Ge7Si [Cm], +2.25% shear strain between [100] and [010]
functional: Tersoff (force field)
lowest optical phonon at the zone centre (negative if imaginary): 112.0 cm⁻¹